r2SCAN meta-GGA predicts that half-Heusler IrZrAs (remark: without LO-TO splitting) has a highest optical phonon frequency at Γ of 221 cm⁻¹.

r2SCAN meta-GGA gives Y2GeO5 (space group Cmc21) (remark: without LO-TO splitting) a highest optical phonon frequency at Γ of 840 cm⁻¹.